| Crystal | Case | Theory | Remark | B 1s core-electron binding energy shift ΔCEBE referenced to defect-free bulk (initial-state model, mean of 4 atoms at a distance of 1.6 Å from the defect centre) [eV] |
|---|---|---|---|---|
| zinc-blende BN | substitutional O impurity at the N site, charge state +1 | r2SCAN | such values missed their lab check, which had only other elements | 1.57 |